Calculated properties

Au₂PtHf in P4/mmm
functional: vdW-DF2
remark: doubtful: it relaxed to a cell whose proportions differ from the given one's by over 8%; without LO-TO splitting
highest zone-center phonon: 141 cm-1